DFT results

chalcopyrite SnZnAs2 in I-42d, #122 by HSE12s+SOC → theoretical band-gap energy 0.68 eV [measured: band gap = 0.7 eV]